Computed values

compound & symmetry & case & method & remark & result \\
\hline
trigonal Li₂ThBr₆ & P3̄1m, trigonal & - & optB88-vdW & doubtful & m$_{e}$* 8.57 m0 \\
Hf$_{3}$Ag$_{2}$AuZn$_{6}$ & Immm & - & PBEsol & - & atomic volume 16.0 Å3/atom \\
Y2TiNiCu2Al3 & Amm2 & - & vdW-DF3-opt2 & - & atomic volume 17.1 Å3/atom \\
KAgZnSeS & P-1 & - & PET-MAD-S 1.6 (machine-learned potential) & without LO-TO splitting & maximum zone-center phonon frequency (no LO-TO splitting) 314 cm^-1 \\
Y$_{2}$Zn$_{6}$Mg & P-3m1 & - & BEEF-vdW & doubtful: it includes the strain energy of another functional's geometry & formation energy from the elements -0.27 eV per atom \\
chalcopyrite LiInTe$_{2}$ & I-42d & - & PET-OMAD-S (machine-learned potential) & - & atomic volume 32.4 Å3/atom \\
Cd$_{2}$MgS$_{3}$ & P6$_{3}$mc & - & LDA & - & calculated minimum direct band gap 1.402 eV \\
RuPdAlGa & Pmmm & on the lattice of RuPdZnGa & r²SCAN & - & room-temperature resistivity 6.6 μΩ-cm \\
La$_{3}$Tl$_{3}$S$_{3}$TeSe$_{2}$ & Cm & - & HSE06 & - & formation energy from the elements -1.60 eV per atom \\
ZrV$_{5}$Au$_{2}$ & P-4m2 & - & HSE06 & - & formation energy from the elements -0.01 eV per atom \\
AuSnAs & P3m1 & - & r²SCAN & without LO-TO splitting & maximum zone-center phonon frequency (no LO-TO splitting) 127 cm^-1 \\
NaCd$_{2}$GaSe$_{3}$S & Cm & - & r²SCAN & - & lowest optical phonon frequency at Γ (imaginary shown as negative) 50.28 cm^-1; one-third of the trace of the high-frequency dielectric tensor 5.471; n$_{∞}$ (orientational average) 2.339 \\
CsK$_{3}$Ag$_{2}$As$_{2}$ & Pm & - & r²SCAN & - & mean Cs–neighbor distance (15 nearest neighbors) 3.820 Å; mean K–neighbor distance (15 nearest neighbors) 3.818 Å \\
In$_{2}$GaAl$_{2}$Sb$_{5}$ & R3m & - & MVS & - & calculated energy gap 1.16 eV \\
Pd$_{2}$AuSn$_{2}$ & P3m1 & 3 GPa & LDA & - & D(E) averaged from about 0.2 eV below to about 0.2 eV above E$_{F}$ 0.326 states/eV per atom \\
Ti2Au & I4/mmm & - & OFR2 & - & atomic volume 16.7 Å3/atom \\
LaPt$_{2}$Al$_{2}$B & P4/mmm & - & HSE06 & - & D(E) averaged from about 0.2 eV below to about 0.2 eV above E$_{F}$ 0.445 states/eV per atom \\
CaY$_{2}$SnO$_{6}$ & R3 & - & PBEsol & doubtful & hole effective mass m$_{h}$* harmonically averaged over directions 2.295 m0 \\
CdHfZn & I4mm & - & r²SCAN & - & phonon contribution to the basal-plane electrical resistivity at 300 K 13.42 μΩ-cm; ρ$_{c}$ (phonon-limited, 300 K) 31.54 μΩ-cm; λ$_{ep}$ 0.337; electron mean free path (EMFP) at 300 K 7.989 nm \\
Hf$_{2}$CuGa & Fm-3m & - & PET-MAD-S 1.6 (machine-learned potential) & - & G$_{H}$ 16.35 GPa; E$_{VRH}$ 46.93 GPa; C11 125.1 GPa; C12 119.8 GPa; C44 42.64 GPa; Voigt-Reuss-Hill Poisson ratio ν$_{VRH}$ 0.436 \\
Hg$_{2}$SnSiAs$_{4}$ & I-4 & under biaxial strain of +2% in the (001) plane & PET-MAD-S 1.6 (machine-learned potential) & - & lowest optical phonon frequency at Γ (imaginary shown as negative) 34.66 cm^-1 \\
CsIn$_{4}$I$_{5}$ & I4/m & - & r2SCAN+rVV10 & - & formation energy from the elements -0.91 eV per atom \\
BaCa$_{3}$Zn$_{2}$ & P4mm & fixed BaSr$_{3}$Zn$_{2}$ cell & r²SCAN & without LO-TO splitting & maximum zone-center phonon frequency (no LO-TO splitting) 137 cm^-1 \\
KBaTi2O6 & Fm-3m & - & r²SCAN & doubtful & total magnetic moment per atom 0.10 μ_B/atom \\